W8Mo5Te26 (Ama2) was studied in r²SCAN+rVV10, where its density ρ equals 8.32 g/cm3, its ΔE vs. competing phases equals 37 meV per atom and its E_coh equals 4.31 eV per atom.
Li3MgMnAl3O8 (R-3m) was studied in r²SCAN+U, where its density ρ equals 3.68 g/cm3 and its ΔE vs. competing phases equals 47 meV per atom.
FeNiIn (F-43m) was studied in r²SCAN, where its density ρ equals 7.77 g/cm3, its ΔE vs. competing phases equals 311 meV per atom, its E_coh equals 3.75 eV per atom and its N(EF) equals 0.24 per eV per atom.
Within r²SCAN+D4, AlMo3Si2ON8H3 (Cm) is found to have a density ρ of 4.75 g/cm3 and a ΔE vs. competing phases of 48 meV per atom.
Zr4Mn3Fe3Pd2 (P-6m2) was studied in r²SCAN, where its density ρ equals 7.68 g/cm3, its ΔE vs. competing phases equals 71 meV per atom, its E_coh equals 4.82 eV per atom and its N(EF) equals 0.71 per eV per atom.
Within r²SCAN+rVV10, LiBaCuSnS4 (I-4) is found to have a density ρ of 4.09 g/cm3, a ΔE vs. competing phases of 33 meV per atom and an E_coh of 4.16 eV per atom.
Zn₂₀BeS₂₀ (P1) was studied in r²SCANh, where its density ρ equals 4.05 g/cm3 and its ΔE vs. competing phases equals 50 meV per atom.
MgSnN2 (Pna21) was studied in r²SCAN, where its density ρ equals 5.11 g/cm3, its ΔE vs. competing phases equals -108 meV per atom and its E_coh equals 4.12 eV per atom.
Within r²SCAN, Ca₄Al₂Sb₂Se₃ (P-3m1) is found to have a density ρ of 3.85 g/cm3, a ΔE vs. competing phases of 24 meV per atom and an E_coh of 4.07 eV per atom.
Within r²SCAN, InPaO₃ (R3m) (nonmagnetic calculation) is found to have a density ρ of 7.86 g/cm3 and an E_coh of 6.30 eV per atom.
Within r²SCAN+rVV10, Mg (Pm-3n) is found to have a density ρ of 1.78 g/cm3, a ΔE vs. competing phases of 54 meV per atom, an E_coh of 1.77 eV per atom and a N(EF) of 0.29 per eV per atom. In experiments on Mg (P63/mmc), the cohesive energy is 1.52 eV per atom (sublimation energy). In experiments on Mg (phase not stated), the density is 1.74 g/cm³ (hexagonal).
Within r²SCAN, In₂Mo₅O₁₀ (P-1) is found to have a density ρ of 7.01 g/cm3, a ΔE vs. competing phases of 3 meV per atom and an E_coh of 5.47 eV per atom.
PdZrTe₂ (P3m1) was studied in r²SCAN, where its density ρ equals 7.07 g/cm3 and its E_coh equals 4.35 eV per atom.
Within GGA-PBEsol, Tl₃Si₂₆ (P-3m1) is found to have a density ρ of 3.63 g/cm3, a ΔE vs. competing phases of 39 meV per atom and a N(EF) of 0.06 per eV per atom.
Within r²SCAN+U, MnHf₃Se₇ (P-3) is found to have a density ρ of 6.85 g/cm3 and a ΔE vs. competing phases of 23 meV per atom.
BiSc₃S₆ (R3) was studied in r²SCAN, where its density ρ equals 3.95 g/cm3, its ΔE vs. competing phases equals 46 meV per atom and its E_coh equals 4.92 eV per atom.